Calculated properties

When the (100) surface of Ag2Cu7 (space group C2/m) (10.4 Å film) is calculated with r²SCAN, the vacuum work function is 4.44 eV.
When a film, in (110) orientation, of Y$_{2}$ZnIn (around 10 angstroms thick, outermost indium swapped out for aluminum) is calculated with GGA-PBEsol, the vacuum work function is 3.62 eV.
We ran r²SCAN on the (110) surface of RuCuZn2 (space group Fm-3m) (4.2 Å film) and found that its vacuum work function is 4.44 eV.
When the (100) surface of Pt3Si (space group Pnma) (5.5 Å film) is calculated with HSEsol, the vacuum work function is 5.06 eV.
When a film, in (110) orientation, of CrIr$_{4}$ (around 8 Å thick, {210} surface in the parent cubic setting, substitutional Au on the outermost Ir sites) is calculated with SCAN+rVV10 (remark: doubtful), the vacuum work function is 5.19 eV.
We ran LDA on the (101) surface of YNi2Cu4 (space group I4/mmm) (11.3 Å film) and found that its vacuum work function is 4.90 eV.
We ran HSE06 on the tetragonal PtNi$_{5}$ (110) surface (space group P4/mmm, #123) (3.6 Å thick layer) (remark: doubtful: the run may have ended in a false, metastable or unconverged electronic or spin state) and found that its vacuum work function is 4.83 eV.
We ran r2SCAN+D3(BJ)-ATM on bromine at the sulfur position (next to 2 Te and 1 Zr) in a sheet of ZrTeS$_{4}$ (site fraction 1/48) (remark: doubtful: the cells may differ in a second way, such as a distortion that only some of them made, so their differences needn't come from the stated change) and found that its vacuum work function is 4.75 eV.
When the (101) surface of PtCuGa4 (space group P4/mmm) (13.5 Å film) is calculated with GGA-PBEsol, the vacuum work function is 4.40 eV.
When a film, in (100) orientation, of CaCu$_{9}$Cd$_{2}$ (around 8 angstroms thick, outermost cadmium swapped out for zinc) is calculated with LDA, the vacuum work function is 4.45 eV.
We ran HSE06 on the (100) surface of MgZr3N4 (space group I4/mmm) (11.3 Å film) and found that its vacuum work function is 1.97 eV.
When the (110) surface of Y5Sc4Rh4 (space group I4/m) (8.3 Å film) is calculated with r2SCAN+rVV10+SOC, the vacuum work function is 2.96 eV.